Al3InP4 in P-43m, neutral In-on-P antisite, 32-atom cell; PBE+D3 (remark: doubtful: the moment doesn't fit the electron count, so bands are partly filled on this k-mesh); total spin moment per cell 1.466 Bohr magnetons; largest atomic spin magnetic moment 0.502 Bohr magnetons
rock-salt CsCl in Fm-3m, Te substituting for Cl, 1 in 16; PW91; total spin moment per cell 1 Bohr magnetons; largest atomic spin magnetic moment 0.422 Bohr magnetons
perovskite KZnF3 in Pm-3m, Ga substituting for Zn, 25% Ga; PBE+U (remark: doubtful); total spin moment per cell 0.406 Bohr magnetons; largest atomic spin magnetic moment 0.089 Bohr magnetons
Mo4S4SeTe3 in P3m1, Te-site Br (site 3 of 3), 1 out of 9; DFT-LDA (remark: doubtful); total spin moment per cell 0.355 Bohr magnetons; largest atomic spin magnetic moment 0.083 Bohr magnetons